Simulation summary

| crystal | case | theory | d_O-C [Å] | shortest H···acceptor distance among hydrogen bonds accepted from O [Å] | height along the surface normal, measured from the adsorbate-free slab's topmost heavy atom [Å] |
|---|---|---|---|---|---|
| hydroxylated α-cristobalite SiO2(101) (single silanols, 4.9 OH/nm²) | O atom (in a molecule with no bond to the surface; bonded to C; accepting 2 H bonds from O) of intact adsorbed benzaldehyde, coverage 0.61 per nm² | r2SCAN+rVV10 | 1.23 | 1.71 | 1.3 |